Computed values

Nd/Al co-doped CaTiO<sub>3</sub> perovskite (4 Nd replacing Ca and 4 Al replacing Ti per 8 f.u.), 1 SQS cell, unstressed, sp. gr. P1, a<sub>pc</sub> ≤ b<sub>pc</sub> ≤ c<sub>pc</sub>, monodomain, 0 K, const. strain by DFT-LDA (remark: the same calculation in r2SCAN+rVV10 missed its lab check; the perovskite cell's tilts and polarity may come from its cation order; the cell is polar, so this may be a frozen ferroelectric's response; r2SCAN+rVV10 overestimates undoped CaTiO3's permittivity) => permittivity between fields of ±1 MV/cm (along a) 37.2, polarization induced by 1 MV/cm (along a, in the stiffer sense) 3.19 μC/cm², energy density stored at 1 MV/cm (along a, in the stiffer sense) 1.58 J/cm³, polarization induced by 1 MV/cm (along a, in the softer sense) 3.22 μC/cm², energy density stored at 1 MV/cm (along a, in the softer sense) 1.60 J/cm³
α-cristobalite SiO<sub>2</sub>(101) surface with 4.9 single silanol groups per nm², band of the Hf-O stretch of O bonded to C and Hf (mixed with the O-C stretch of CH3 bonded to O; 2 modes per cell) at the reacting site before the step O-Hf(OMe)3* → O-HfH(OMe)2* + H2C=O (earlier: Hf(OMe)4 monomer binds at O-H and loses OMe as MeOH), lateral cell size 1.6 nm² by r2SCAN+rVV10 (remark: less sure, as it couples to atoms that were held) => share of the named motion in the band 78 %
ordered In<sub>0.75</sub>Al<sub>0.25</sub>As (space group P-43m, No. 215), Pt<sub>i</sub> center, ordered alloy by DD-RSH-CAM (remark: a lower state may be missing; this method missed its lab check) => highest stable charge 1 e, lowest stable charge 0.00 e
amorphous Ga<sub>2</sub>O<sub>3</sub>, O atom (bonded to 3 Ga; 3.64 Å from the defect) at an O vacancy holding one H (charge -1; as H on metal; the missing O was bonded to 3 Ga; nearest metals Ga at 1.9 Å, Ga at 2.0 Å, Ga at 2.2 Å, Ga at 3.0 Å and Ga at 3.2 Å) by r²SCAN (remark: not checked against measurements; a learned potential made the glass; metals trap two of the electrons; without the cell's charged background, about 0.2 eV higher per unit of positive charge; with the core hole its sign may differ) => initial-state O 1s binding-energy shift (relative to its element's mean in the defect-free film) -0.93 eV, initial-state O 1s binding-energy shift (relative to the same atom without the defect) -0.20 eV
H<sub>2</sub>Se adsorbed on bare TiSi<sub>2</sub>(001), Strukturbericht type C54, associative (non-dissociative) adsorption at 0.64 nm⁻² by r2SCAN+rVV10 (remark: the thin slab distorts; the surface is metastable, as it has a lower form; at best metastable, as a reacted form is lower in r2SCAN+rVV10) => shortest bond from adsorbate Se to surface Ti 2.72 Å, largest change in Se-H bond length on adsorption 0.014 Å
gas-phase dissociation IrCp(NCMe) → IrCp + MeCN, NCMe: acetonitrile by PBE0-D3(BJ)//ωB97X-D3(BJ) (remark: not checked against measurements) => bond dissociation energy at 0 K 3.15 eV
θ-Al<sub>2</sub>O<sub>3</sub> (space group C2/m, No. 12), Mg<sub>Al</sub>–Si<sub>Al</sub>, charge +1, spin 1/2, on the Al site with 4 O at a mean 1.77 Å and the Al site with 6 O at a mean 1.93 Å, about C1 symmetry, nucleus: O with 2 Al at 1.83 to 1.96 Å and 1 Mg at 2.12 Å, with the most spin by r2SCAN on HSE06 geometries (remark: HSE06, which gave the structure, may spread the hole too far; in a test radical the isotropic part was over 25% off the all-electron value) => isotropic ¹⁷O hyperfine coupling a -71.0 MHz, axial ¹⁷O hyperfine coupling b (A∥ = a + 2b) -89.3 MHz
diffusion of the pair of substitutional As and a vacancy on Si sites along the coincidence interface of tetragonal WSi2(110) with Ti-terminated TiN(111), matched at 4:9 surface cells, rotated by 0.2°, TiN strained by 1.2% and 0.4% by RPBE (remark: the same calculation in r2SCAN missed its lab check; an idealized interface) => migration barrier (along [-111]) 2.23 eV, migration barrier (in the plane, perpendicular to [-111]) 2.23 eV, migration barrier in the easiest direction minus the bulk's 1.31 eV, migration barrier in the easiest direction minus the bulk's, plus the segregation energy 0.43 eV
monoclinic HfO<sub>2</sub>(-111) bearing 2.3 terminal OH and 2.3 bridging OH per nm² (hydroxylated), reaction O-H* + GeI4 → O-GeI3* + HI (first ligand exchange), periodic cell with a 1.31 nm² cross section by transition-state theory on rev-vdW-DF2//r2SCAN+rVV10 (remark: r2SCAN+rVV10 missed its lab check on barriers; the products lie above the transition state; the saddle may be that of another motion) => log10 of the rate of crossing the barrier in s⁻¹ (from the gas at 1 Torr, per free site, 200 °C) 3.9, log10 of the rate of crossing the barrier in s⁻¹ (from the gas at 1 Torr, per free site, 300 °C) 3.1, log10 of the rate of crossing the barrier in s⁻¹ (from the gas at 1 Torr, per free site, 400 °C) 2.5
O dangling bond (backed by two Hf) with Cl in place of the O near the interface of amorphous HfO2 on monolayer WS2, within non-crystalline HfO<sub>2</sub>, 1.2 Å from interface no. 1 by r2SCAN+rVV10 (remark: one site in one model; not checked against measurements) => passivation reaction energy (negative if exothermic) exchanging atoms with Cl2 molecules and O2 molecules (Fermi level at mid-gap of monolayer WS2) 0.53 eV
(100)-oriented nickel with a clean surface, etch step Cl2(g) → 2 Cl (each on 4 Ni) (Cl2 breaking its Cl-Cl bond), lateral cell area of 0.96 nm² by r2SCAN+rVV10 => zero-point correction to the reaction energy (from the separated reactants to the product) 0.02 eV
OsAl (space group Pm-3m, No. 221), vacancy-assisted manganese migration, occupying the Al lattice site, associated with a missing Al atom by optB86b-vdW on r2SCAN geometries (remark: the same calculation in r2SCAN missed its lab check) => activation energy of diffusion at a fixed vacancy concentration 4.61 eV